Computed values

When Cs2Ni2PaS4 (space group C2/m) is calculated with r²SCAN, the hole effective mass at 5° from the c* axis is 1.5 m₀, the mh* along b is 2.3 m₀ and the mh* (5° from a) is 4.0 m₀.

When AgAlSnTe4 (space group I-4) is calculated with r²SCAN+rVV10 shifted to the HSE06 gap, the n(0) is 3.05, the ε∞ is 9.33, the refractive index n (λ = 589 nm) is 4.09, the long-wavelength Δn is 0.018, the birefringence (λ = 589 nm) is 0.039 and the E_onset (direct absorption, α = 1/μm) is 1.65 eV.

We ran r²SCAN on SrGe2P2 (space group P4_2mc, #105) and found that its me* (DOS) is 1.7 m₀, its NC (300 K) is 5.4e+19 cm⁻³, its energy separation to the next conduction band is 0.17 eV, its hole effective mass mh* is 0.36 m₀, its m*_DOS,h is 0.34 m₀ and its 300 K effective density of valence-band states NV is 5e+18 cm⁻³.

When Fe3Co3Ge2 (space group Pmmm, #47) is calculated with r²SCAN, the Ge 4p orbital occupancy per atom is 3.1 and the barycentre of the filled part of the Ge 4p band referenced to the Fermi energy is -4.87 eV.

We ran HSE06 on Cs2ZnSiS4 (space group Fddd, #70) and found that its calculated energy band gap is 4.45 eV.

When BaZn2In2 (space group I4/mmm, #139) is calculated with r²SCAN, the resistivity–mean free path product along the worst axis is 18.6 ×10⁻¹⁶ Ω m².

We ran r²SCAN on NiZnGa (space group Amm2, #38) and found that its interband contribution to ε2 at 0.5 eV is 32, its interband contribution to ε2 at 0.75 eV is 15, its interband contribution to ε2 at 1 eV is 15, its interband contribution to ε2 at 1.25 eV is 16, its interband contribution to ε2 at 1.5 eV is 12 and its interband contribution to ε2 at 2 eV is 8.1.

We ran r²SCAN on Li2SmSbS4 (space group P2/m, #10) and found that its average volume per atom is 21.0 Å³ per atom.

We ran r²SCAN+U on TaWO4 (space group Cmmm, #65) and found that its mh* along b is 1.1 m₀, its hole effective mass along [100] is 2.2 m₀ and its mh* (∥ c) is 3.2 m₀.

When Sc6Ge2TeS3 (space group C2/m) is calculated with r²SCAN, the ΔHf is -1.59 eV/atom.

We ran r²SCAN on Hf4NbN4 (space group I4/m) and found that its compression modulus is 254 GPa.

When CrPt2Sn4 (space group R-3m) is calculated with r²SCAN, the lightness in the CIE L*a*b* color space is 79, the CIELAB a* is -2, the CIE 1976 b* coordinate is -2 and the C*ab is 3.

We ran r²SCAN on Mg17PdAl11 (space group Cm, #8) and found that its ⟨q_Bader⟩(Mg) is 1.39 e, its ⟨q_Bader⟩(Pd) is -3.67 e and its ⟨q_Bader⟩(Al) is -1.81 e.

When LiPbCeSe3 (space group P2_1/m, #11) is calculated with r²SCAN+rVV10, the nearest-neighbour bond length d(Li–Se) is 2.53 Å, the nearest-neighbour bond length d(Pb–Se) is 2.95 Å and the nearest-neighbour bond length d(Ce–Se) is 3.02 Å.

We ran r²SCAN+rVV10 on RbLi2As (space group Pmmn, #59) and found that its ΔHf is -0.70 eV/atom.

We ran r²SCAN+U shifted to the HSE06 gap on cubic perovskite TlMnF3 and found that its E_onset (direct absorption, α = 10/μm) is 5.73 eV, its linear absorption coefficient (direct transitions, 589 nm) is 0.00 per μm and its theoretical maximum power conversion efficiency of a 0.5 μm thick solar cell from direct absorption is 0.0 %.